{"formula": "reaction 3 MoI4(g) + 2 SiH3N(CH3)2(g) → Mo3Si(s) + SiI4(g) + 2 CH3NCH2(g) + 8 HI(g)", "xc": "optB88-vdW//rev-vdW-DF2", "remark": "this method missed its lab check, putting depositions too far uphill", "electronic contribution to the reaction energy [eV]": 2.82, "reaction free energy at 200 °C with each gas at 1 bar [eV]": -1.23, "reaction free energy at 300 °C with each gas at 1 bar [eV]": -1.93, "reaction free energy at 400 °C with each gas at 1 bar [eV]": -2.63}
{"formula": "Si2N2O", "case": "primary knock-on silicon atom, sinoite structure, axes c < b < a, bonded to 3 N and 1 O, 200-atom cell at 0 K, kicked about 3° off the line of one of its bonds, towards that neighbour, 3° from pointing at a bonded neighbour, 97° from the c axis, on a line that passes 0.1 Å from the O atom 1.6 Å ahead, one trajectory after a recoil of 32.6 eV", "xc": "HSE06 on r2SCAN geometries", "remark": "not checked against measurements", "stored energy E_stored of the displacement damage after structural relaxation [eV]": 7.29}